underdense amorphous InGaZnO$_{4}$ of density 4.75 g/cm³, O atom (bonded to 1 In and 2 Ga at 1.85 to 2.20 Å), undefected host, quenched structure no. 6 | r2SCAN with semicore states (remark: such values missed their lab check; a learned potential made the glass) | electric quadrupole coupling constant C_Q of the O-17 nucleus 5.26 MHz